Formula & Symmetry & System & Theory & Remark & Local magnetic moment of the Mn defect atom along the cell's [μB] \\
\hline
ruthenium metal (Ru) & P6₃/mmc & Mn_Ru center & RPBE & it's magnetic in only some functionals & 2.36 \\